revPBE gives monoclinic Pb₃Hf₂SnO₉ (Cm, no. 8) (remark: doubtful: it includes the strain energy of another functional's geometry) a formation enthalpy of -1.97 eV/atom.